Computed values

wurtzite aluminum nitride, Zr-O pair (Zr(Al)–O(N)), charge +1, spin 1/2, about Cs symmetry, nucleus: Zr with 4 N at 2.04 to 2.69 Å and 1 O at 2.20 Å, part of the defect and with the most spin; r²SCAN on HSE06 geometries (remark: hardly checked against measurements for such a metal; the orbital term is left out, and may be large; the isotropic part lacks core polarization; in a test radical the isotropic part was over 25% off the all-electron value); ⁹¹Zr anisotropic hyperfine coupling constant b (A∥ = a + 2b): 19.0 MHz